First-principles data

| Compound | Case | Method | Remark | Reverse activation barrier from the separately adsorbed products [eV] |
|---|---|---|---|---|
| surface step HCOOH* → HCO* + OH* on Ru (10-15) precovered by 1.8 (EtCp) per nm² | slab area 1.69 × 10⁻¹⁴ cm² per cell | r²SCAN+rVV10//rev-vdW-DF2 | the same calculation in rev-vdW-DF2 missed its lab check on clean surfaces' barriers | 1.43 |